First-principles data

Formula	Space group	Method	Result
TaMoC	P4/nmm	r2SCAN	unscreened plasma energy of the conduction electrons 6.08 eV; minimum principal-axis bare plasma energy ħω_p,min 5.72 eV; lowest plasmon frequency 12.05 eV; solar-weighted absorptance of an optically thick sample 40 %; luminous transmittance T_lum for a 10 nm thin film 19 %; width of the hyperbolic frequency range 0.00 eV
PtRu3V2	I41/amd	r2SCAN	density of states at the Fermi level 1.16 per eV per atom
GdRbSe2	R-3m	HSE06	calculated VBM–CBM gap 2.74 eV
CrTa6W5	Immm	r2SCAN	density of states at the Fermi level 0.58 per eV per atom
AuBa8Ni2	C2/m	r2SCAN	second-order elastic constant C46 0.9 GPa
O9Rb2Ti4	C2/m	HSE06	calculated lowest direct bandgap 4.87 eV; calculated Eg (with SOC) 4.79 eV
Al6Cu5Ni	Cmmm	r2SCAN	unscreened plasma energy of the conduction electrons 5.88 eV; minimum principal-axis bare plasma energy ħω_p,min 5.76 eV; lowest plasmon frequency 16.60 eV; −ε1/ε2 at 633 nm 0.34; solar-weighted absorptance of an optically thick sample 31 %; luminous transmittance T_lum for a 10 nm thin film 13 %
CoGe2Ti6	P-62m	r2SCAN	orbital-resolved DOS at EF for Ti 3d (eV⁻¹ per Ti atom) 0.82; orbital-resolved DOS at EF for Co 3d (eV⁻¹ per Co atom) 0.52; orbital-resolved DOS at EF for Ge 4s (eV⁻¹ per Ge atom) 0.008; orbital-resolved DOS at EF for Ge 4p (eV⁻¹ per Ge atom) 0.16
Ca2Zn6Sn3	P-62m	r2SCAN	⟨q_Bader⟩(Ca) 1.40 e; ⟨q_Bader⟩(Zn) -0.05 e; ⟨q_Bader⟩(Sn) -0.83 e
CuMnNbS4	Imma	r2SCAN	second-order elastic constant C44 40.8 GPa; second-order elastic constant C55 40.2 GPa; second-order elastic constant C66 20.9 GPa
C14H14N4O4Zn	Cc	r2SCAN+rVV10	energy above the hull (EAH) 191 meV atom⁻¹; E_coh per atom 4.96 eV atom⁻¹; mass density 1.63 g cm⁻³
Br8H2KTc	P-1	r2SCAN+rVV10	K 3p orbital occupancy per atom 6.0; VBM-referenced center of mass of the occupied K 3p partial DOS -12.24 eV; Tc 4d orbital occupancy per atom 5.3; VBM-referenced center of mass of the occupied Tc 4d partial DOS -2.80 eV; H 1s orbital occupancy per atom 0.6; VBM-referenced center of mass of the occupied H 1s partial DOS -5.17 eV